Compound  Symmetry  System  Theory  Remark  Result
In-Ga-Zn oxide (amorphous, 1:2:1 metal atomic ratio)  -  Zn atom (neighbours O at 1.94, 1.95, 2.02 and 2.05 Å; nearest metal Ga at 2.97 Å; 2.21 Å from the defect) at interstitial H (charge +1; as a hydroxyl; nearest metals Zn at 2.2 Å, Zn at 2.6 Å, Ga at 2.7 Å, Ga at 2.8 Å and In at 2.9 Å)  HSE06 ΔSCF on r2SCAN geometries  not checked against measurements; a learned potential made the glass; without the cell's charged background, about 0.2 eV higher per unit of positive charge  core-level Zn 2p binding-energy shift (relative to its element's mean in the defect-free film) -0.05 eV
reaction Ni(iPr-amd)2(g) + AlI3(g) + 1/2 H2(g) → NiAl(s) + 2 CH3CH(CH3)NC(CH3)NC(CH3)CH3(g) + 3 HI(g)  -  iPr-amd: N,N'-diisopropylacetamidinate  optB88-vdW//rev-vdW-DF2  this method missed its lab check, putting depositions too far uphill  electronic reaction energy 2.52 eV; reaction free energy with each gas at 1 bar (200 °C) 0.10 eV; reaction free energy with each gas at 1 bar (300 °C) -0.32 eV; reaction free energy with each gas at 1 bar (400 °C) -0.74 eV
reaction Co(tmeda)Cl2* → Co(CH3N(CH3)CH2CHN(CH3)CH3)Cl2* + H* on Co(0001)  -  tmeda: tetramethylethylenediamine  optB88-vdW//rev-vdW-DF2  the same calculation in rev-vdW-DF2 missed its lab check; the barrier may be far too high, as the path may not begin at the reactant's lowest pose; it probably has a faster way to split; further bonds break past the saddle  energy of the transition state relative to the gas-phase reactant -0.34 eV
NbSi2  P6222  freestanding 1.2 nm (10-10) film, [0001] transport at 300 K, 17-atomic-layer slab with two Si-terminated surfaces, each cleaved 0.66 Å above the underlying Si layer  DFT (r2SCAN)  not checked against measurements  ballistic conductance per width 5.00 G₀/nm; ballistic conductance per cross-sectional area 0.322 ×10¹⁵ S/m²; ratio to the bulk's ballistic conductance per area 0.954; ratio to the bulk's conductivity (at the same constant relaxation time) 0.385
bare GaN(10-10)  -  ordered monolayer of the amine C8H19N (R-NH2 → RNH2*, R = octyl), 3.04 molecules per nm², 1 per cell  r2SCAN+rVV10 on rev-vdW-DF2 geometries  not checked against measurements; protons moved, so the layer isn't quite the equation's product  reaction energy per molecule (from the uncoated surface and the gas, negative if favourable) -2.88 eV
Ru(0001)-(2×2) with 0.25 ML of O in hcp sites  -  F atom (bonded to C; one of 3 alike) of intact adsorbed CF3, θ = 0.99 nm⁻²  r2SCAN+rVV10  -  bond length F-C 1.37 Å; height above the adsorbate-free surface's top heavy atom 1.5 Å
one extra Mn atom in 7% F fluorosilicate glass (SiOF)  -  charge 0 e, most stable site in each amorphous cell, cell-averaged  DFT (r2SCAN)  this method missed its lab check; the glass is a bond-switching model  distance from Mn to its nearest atom 1.84 Å
amorphous Ga-Zn oxide (Ga:Zn = 2:1)  -  O atom (bonded to 2 Ga and 1 Zn; 3.52 Å from the defect) at an O vacancy holding one H (charge -1; as H on metal; the missing O was bonded to 2 Ga and 1 Zn; nearest metals Ga at 1.6 Å, Zn at 1.8 Å, Ga at 3.1 Å, Zn at 3.4 Å and Ga at 3.5 Å)  LAK on r2SCAN geometries  such values missed their lab check; a learned potential made the glass; metals trap two of the electrons  quadrupole coupling C_Q of ¹⁷O 5.33 MHz
monoclinic HfO2  P21/c  Zr on Hf's site next to a vacancy of O, charge -1, spin 1/2, on the O site with 4 Hf at a mean 2.20 Å, about C1 symmetry, nucleus: O with 4 Hf at 2.12 to 2.26 Å, 3.89 Å from the atom with the most spin  r2SCAN on HSE06 geometries  in a test radical the isotropic part was over 25% off the all-electron value  isotropic ¹⁷O hyperfine coupling a -7.45 MHz; axial ¹⁷O hyperfine coupling b (A∥ = a + 2b) -3.34 MHz
α-Ga2O3 (R-3c) with Hf on 6.25% of the Ga sites (2.6×10²¹ cm⁻³)  -  periodic array of neutral dopants, at the undoped r2SCAN lattice, no spin-orbit coupling  TASK on r2SCAN geometries  not checked against measurements  Fermi level above the conduction band edge (undoped host with as many electrons in jellium) 1.740 eV
MoN  Pnma  Sc on Mo's site  RPBE on r2SCAN geometries  not checked against measurements; the perfect host can distort, which makes this less sure  solution energy (against bulk Sc and bulk Mo) -2.38 eV
near-interfacial H_i defect in an a-ZrO2/a-Al2O3 stack  -  site in a-Al2O3 at 4.7 Å from interface no. 2, bound to 1 O in the +1 state and to 2 Al in the -1 state  hybrid DFT (HSE06)  one site in one model  net spin moment (charge state 0) 1 μB; intrinsic atomic orbital (IAO) charge of the H atom (charge state 0) 0.03 e; largest Hirshfeld spin of one atom, on H (charge state 0) 0.38 μB
first transition state in the aqueous cleavage of the Si-Si bond of Si(OH)3-Si(SiH3)(GeH3)2 (a cluster model of SiGe) by OH⁻  -  3 further explicit waters, etchant at 1 mol/L, associative path; at this point: Si-O forms and H transfer  B3LYP-D4/C-PCM  -  Si-Si distance (bond to the leaving group) 2.341 Å; magnitude of the imaginary frequency 186 cm-1; Si-O distance (forming bond) 2.358 Å; angle between the forming bond and the bond to the leaving group 83 degrees
a-InGaO (In:Ga = 1:5)  -  O atom (bonded to 1 In and 2 Ga; 2.87 Å from the defect) at an O vacancy (charge 0; the missing O was bonded to 3 Ga; nearest metals Ga at 1.4 Å, Ga at 1.7 Å, Ga at 2.8 Å, Ga at 3.1 Å and Ga at 3.3 Å)  DFT (r2SCAN)  such values missed their lab check; a learned potential made the glass; includes a lasting rearrangement of the glass  quadrupole coupling C_Q of ¹⁷O 6.16 MHz; field-gradient asymmetry η 0.18
zinc-blende ZnS  -  hydrogen interstitial (H_i), spin state with total moment 0 μB for defect charge +1 and 1 μB for defect charge 0  DFT (r2SCAN)  a lower electronic state was found; one charge is never the lowest (negative U); one vibration describes it poorly; from an extrapolated curve; such values missed their lab check  Huang Rhys factor (charge 0, from the geometry of charge +1) 59
a-GaZnO (Ga:Zn = 5:1)  -  O atom (bonded to 2 Ga and 1 Zn; 2.99 Å from the defect) at an O vacancy holding one H (charge +1; as H on metal; the missing O was bonded to 3 Ga; nearest metals Ga at 1.8 Å, Ga at 2.1 Å, Ga at 2.9 Å, Ga at 3.1 Å and Ga at 3.7 Å)  DFT (r2SCAN)  such values missed their lab check; a learned potential made the glass; includes a lasting rearrangement of the glass  quadrupole coupling C_Q of ¹⁷O 4.72 MHz; field-gradient asymmetry η 0.57
tetragonal MoSi2(110)/β-Si3N4(0001) coincidence interface with Mn substituting for Mo  -  solute at the most compressed of the Mo sites, 0.53 nm² of interface per solute, matching 3:1 surface unit cells, rotated 29.9°, Si3N4 at 3.1% and 2.8% strain  DFT (r2SCAN)  not checked against measurements; an idealized interface, with no sites tried inside the Si3N4  segregation energy from a substitutional site in bulk MoSi2 (negative if bound) -1.84 eV
reactant complex of the gas-phase protolysis MoOF4 + CH3CH(CH3)OH → MoO(CH3CH(CH3)O)F3 + HF  -  in the singlet electronic state  ωB97X-D3(BJ)  -  H-F distance (bond that the reaction forms) 2.57 Å; H-F Mayer bond order (bond that the reaction forms) 0.00
α-quartz SiO2(0001) surface at a geminal hydroxyl coverage of 9.7 nm⁻²  -  In atom (bonded to 3 Cl, and to O of the surface) of intact adsorbed InCl3, θ = 0.70 nm⁻²  PBEsol ΔSCF on r2SCAN+rVV10 geometries  not checked against measurements  core-level In 3d5/2 binding-energy shift (relative to In bonded to 3 Cl in gaseous InCl3) -1.65 eV
hydroxylated α-Al2O3(0001), with 15.3 bridging OH per nm²  -  Nb atom (bonded to 5 O, and to O of the surface) of intact adsorbed Nb(OEt)5, coverage 0.73 per nm²  r2SCAN ΔSCF on r2SCAN+rVV10 geometries  its lab check passed, but had no case like this; its calibration, in a metal, may not carry over; less sure, as electrons probably drifted into a level that the hole pulls down; less sure for a transition metal in a compound  core-level Nb 3d5/2 binding energy (from the vacuum level of the adsorbate-free surface, calibrated to one measured line) 211.44 eV
amorphous In-Zn oxide (In:Zn = 2:1)  -  O atom (bonded to 4 In; 2.64 Å from the defect) at an O vacancy with one H 3.3 Å away (charge -1; as H on metal; the missing O was bonded to 3 In and 1 Zn; the metals nearest to the vacant site are In at 1.8 Å, In at 1.9 Å, In at 2.0 Å, In at 3.4 Å and In at 3.5 Å)  HSE06 on r2SCAN geometries  such values missed their lab check; a learned potential made the glass; metals trap two of the electrons, and in HSE06 such forms are almost never as stable as charge +1  quadrupole coupling C_Q of ¹⁷O -1.11 MHz
zero-bias junction of w-Al0.67Sc0.33N(0001) with Ti-terminated TiN(111) on both sides  -  thickness 8 cation planes, minority-cation zigzag chains, B1 TiN at the film's in-plane lattice, abrupt single-domain model, top electrode's interfacial metal atoms all swapped for Nb, P pointing down, away from the top interface  TASK on r2SCAN+rVV10 geometries  not checked against measurements; the electrode is strained by up to 5.6%  shift of the top interface's electron barrier from the unmodified interface's 0.02 eV
rutile SnO2  P42/mnm  nitrogen on the oxygen site paired with the hydrogen interstitial (N_O–H_i), charge 0, Cs symmetry, local vibrational mode: the highest of 4, mainly a stretch of N-H  DFT (r2SCAN)  -  share of the mode's kinetic energy (on the defect's H) 0.94; share of the mode's kinetic energy (on the defect's N) 0.06; angle of the motion from the c axis (for the defect's H) 90 degrees
reaction of HF with Ti(OH)3–OTi(OH)3 (model compound for TiO2) that cleaves the Ti–O linkage in aqueous solution  -  microsolvated with 1 extra explicit H₂O, c(etchant) = 1 mol L⁻¹, new group adds to the metal first  r2SCAN-D4/SMD//B3LYP-D4  this method missed its lab check; the metal has fewer neighbors than in many solids, so may react far more easily than its film; the metal may hold too few waters; ωB97M-V's barriers on metals are below measured ones; forms with a further bridge, which can be much lower, were left out  Gibbs energy barrier at 25 °C (largest rise from the reactants or any minimum reached first) 62.8 kJ/mol; log10 of the Eyring rate per bond in s⁻¹ (25 °C, 1 mol/L of etchant) 1.8
hexagonal La2O3  P-3m1  germanium on the lanthanum site paired with silicon on the lanthanum site (Ge_La–Si_La), charge +1, spin 1/2, about C1 symmetry, nucleus: La with 7 O at 2.33 to 2.76 Å, 3.44 Å from the atom with the most spin, mean of 2 alike  hybrid DFT (HSE06)  this charge is never the stable one; the isotropic part lacks core polarization  isotropic ¹³⁹La hyperfine coupling a 16.9 MHz; axial ¹³⁹La hyperfine coupling b (A∥ = a + 2b) 1.98 MHz
w-AlN  -  magnesium on the aluminum site paired with yttrium on the aluminum site (Mg_Al–Y_Al), charge 0, spin 1/2, about Cs symmetry, nucleus: Al with 4 N at 1.87 to 1.90 Å, 4.52 Å from the atom with the most spin, mean of 2 alike  hybrid DFT (HSE06)  -  net spin on the atom (in its Voronoi cell) 0.004 electrons; net p spin on the atom (in its PAW sphere) 0.003 electrons; net d spin on the atom (in its PAW sphere) 0.001 electrons
gas-phase ion-pair formation e⁻ + MnCp(CO)2(PF3) → MnCp(CO)2⁺ + PF3⁻ + e⁻  -  -  ωB97M-V//ωB97X-D3(BJ)  not checked against measurements; the double hybrid and the other functionals disagree; a ground state's spin is unsure  thermochemical threshold energy at 0 K 8.74 eV
1L TaOClBr (NbOI2 prototype) with alternating Cl and Br bridges and Cl-bridged metal dimers  -  geometry optimization started from a polar phase  HSE06 on r2SCAN+rVV10 geometries  not checked against measurements; it has no polar well; another form is lower than the polar one  calculated band gap 1.87 eV
the aqueous cleavage of the Si-Si bond of Si(SiH3)2F-SiH3 (a cluster model of silicon) by OH⁻ with N(CH3)4⁺  -  3 further explicit waters, etchant at 1 mol/L, its parts already together, associative path  ωB97M-V/SMD//B3LYP-D4  this method missed its lab check  Gibbs energy of the reactant complex relative to the separated reactants (25 °C) 14.6 kJ/mol; Gibbs energy of the intermediate relative to the separated reactants (adduct, 25 °C) -15.0 kJ/mol; Gibbs energy of the second transition state relative to the separated reactants (Si-Si breaks and H transfer, 25 °C) 10.7 kJ/mol; Gibbs energy of the product complex relative to the separated reactants (25 °C) -108.2 kJ/mol
diamond(100)-(2×1), with one H on each dimer atom, after replacing 4.0 H per nm² by Br  -  A = 1.01 nm² per surface cell  HSE06//r2SCAN+rVV10  r2SCAN+rVV10 missed its lab check on level shifts  highest occupied level of the slab's upper half (relative to vacuum) -6.37 eV; lowest unoccupied level of the slab's upper half (relative to vacuum) -1.34 eV
aqueous conversion of [Fe(C5H11NO2S)(OH)(H2O)4]²⁺ (octahedral, sextet, ligand bound by 1 carboxyl O, protonated at amine N) to [Fe(C5H11NO2S)(OH)(H2O)3]²⁺ (octahedral, sextet, ligand bound by 1 carboxyl O and 1 thioether S, protonated at amine N)  -  balanced by liquid water; ligand, in any protonation state: L-methioninate  LC-ωPBE-D3(BJ)/SMD//B3LYP-D4 with no outer waters  not checked against measurements  standard Gibbs energy change at 25 °C -7.1 kJ/mol
W2C  P-31m  migration of the oxygen interstitial, in the (001) plane, along the fastest axis  RPBE + harmonic transition-state theory on rescaled r2SCAN geometries and vibrations  not checked against measurements; most of the impurity would be trapped at vacancies, so a measured diffusivity would be lower  log10 of the diffusivity in m²/s (100 °C) -18.3; log10 of the diffusivity in m²/s (400 °C) -13.2; log10 of the diffusivity in m²/s (800 °C) -10.8; activation energy of diffusion (Arrhenius slope at 400 °C) 0.86 eV; log10 of the diffusion prefactor D0 in m²/s (400 °C) -6.7